First-principles data

Crystal, Symmetry, System, Functional, Remark, Surface energy γ [J m⁻²], measured
NaCl-type GdS, -, "(110) face, 3.9 Å thick film", SevenNet-l3i5 (machine-learned potential), not the ground state, 1.1, -
CrSi2, P6_422, "(0001) face, 6.4 Å thick film", DFT (PBE), doubtful, 1.9, -
CsKF2, P4/mmm, "(110) face, 5.8 Å thick film", DFT (PBE), -, 0.1, -
Cr, Im-3m, "(001) surface, 9.9 Å film", rev-vdW-DF2, doubtful, 4.0, "Cr (Im-3m): mean surface energy = 2.3 J/m² (solid-vapor, at the melting point)"
Fe4B3, C2/c, "(001) face, 11.2 Å thick film", DFT (r2SCAN), doubtful: it includes the strain energy of another functional's geometry, 3.3, -
chalcopyrite CuInSe2, I-42d, "(110) face, 4.2 Å thick film", PBE+D3, doubtful: it includes the strain energy of another functional's geometry, 0.5, -
rock-salt CaSe, Fm-3m, "(110) face, 12.5 Å thick film", DFT (r2SCAN), -, 0.9, -
2H-CuInO2, P6_3/mmc, "(11-20) face, 6.6 Å thick film", DFT-LDA, -, 1.1, -
WMo, Cmmm, "(010) face, 6.7 Å thick film", DFT (r2SCAN), -, 3.4, -
TiNbGe2Si2, C2, "(100) face, 6.4 Å thick film", MACE-MPA-0 (machine-learned potential), -, 1.7, -
In3Ga3Sb2As4, Cm, "(010) face, 19.2 Å thick film", DFT-LDA, doubtful: it includes the strain energy of another functional's geometry, 0.7, -
antifluorite Li2O, -, "(111) face, 7.9 Å thick film", WC, doubtful: it includes the strain energy of another functional's geometry, 0.6, -